DFT results

transition-state theory on r2SCAN+rVV10 predicts that the reaction SiH3Cl(g) → SiH3* + Cl* (dissociative adsorption; SiH3 goes to the Si rest atom and Cl to the Si adatom) at an adatom and the nearest rest atom (bare Si and bare Si) on clean Si(111)-2×2 with adatoms (1.54 nm² cell) (remark: this method missed its lab check on barriers) has a log10 of the gas-surface reaction rate per available site (s⁻¹) at a reactant partial pressure of 1 Torr and 400 °C of 2.9, a log10 of the gas-surface reaction rate per available site (s⁻¹) at a reactant partial pressure of 1 Torr and 600 °C of 2.7, a log10 of the gas-surface reaction rate per available site (s⁻¹) at a reactant partial pressure of 1 Torr and 800 °C of 2.7, a log10 of the gas-surface reaction rate per available site (s⁻¹) at a reactant partial pressure of 1 Torr and 1000 °C of 2.6, a log10(k$_f$/s⁻¹) at 400 °C starting from the adsorbed pre-reaction complex of 10.0 and a log10(k$_f$/s⁻¹) at 600 °C starting from the adsorbed pre-reaction complex of 10.3.

transition-state theory on r2SCAN+rVV10 predicts that the etch step (*O)3Si(CH3) + H2O(g) → (*O)2Si(CH3)(OH) + *OH (H2O breaking the Si-O back bond) on amorphous SiO$_2$ slab with 4.1 Si-bound CH$_3$ groups per nm² of surface (at the Si atom initially coordinated to three O at 1.61, 1.64 and 1.66 Å and one C at 1.84 Å, breaking the 1.66 Å bond, 1.45 nm² supercell) (remark: this method missed its lab check on barriers; may include the release of crowding strain; one patch of a glass that a learned potential made; one site of one small amorphous model) has a log10 of the forward rate per vacant site (s⁻¹) from the gas at a reactant partial pressure of 1 Torr and 25 °C of -16.2, a log10 of the forward rate per vacant site (s⁻¹) from the gas at a reactant partial pressure of 1 Torr and 250 °C of -8.2, a log10 of the forward rate per vacant site (s⁻¹) from the gas at a reactant partial pressure of 1 Torr and 600 °C of -3.8, a log₁₀[k(25 °C)/s⁻¹] for reaction from the adsorbed complex of -12.8, a log₁₀[k(250 °C)/s⁻¹] for reaction from the adsorbed complex of -2.4 and a log₁₀[k(600 °C)/s⁻¹] for reaction from the adsorbed complex of 3.2.